First-principles data

Fe in place of Zn at the 180° domain wall on (21-30) in wurtzite ZnO, an IDB* with a kink every 2½ cells, whose step moves those kinks, charge +1, one defect per 89 Å² of wall by r²SCAN+rVV10 (remark: not checked against measurements; uncorrected for its images' field, which can attract the wall) → ΔE‡ of the domain-wall step through the defect, easier direction 0.488 eV, migration barrier for the domain-wall step through the defect, harder direction 0.490 eV, overall activation energy for the domain wall to cross the defect, easier direction 0.569 eV, overall DW propagation barrier across the defect site (harder direction) 0.569 eV
La in place of Hf at the 180° domain wall on (010) in polar orthorhombic (Pca21) HfO2, with the tetragonal pattern reversed and the polar layers in register, which is locally Pbca, at +1% biaxial strain across the polar axis, charge -1, defect at (0, 0, 0) of the non-polar parent's cell, one defect per 53 Å² of wall, wall moving with oxygen crossing the cation plane by LDA on r²SCAN+rVV10 geometries (remark: not checked against measurements; uncorrected for its images' field, which can attract the wall) → ΔE‡ of the domain-wall step through the defect, easier direction 0.796 eV, migration barrier for the domain-wall step through the defect, harder direction 0.881 eV, overall activation energy for the domain wall to cross the defect, easier direction 0.971 eV, overall DW propagation barrier across the defect site (harder direction) 1.047 eV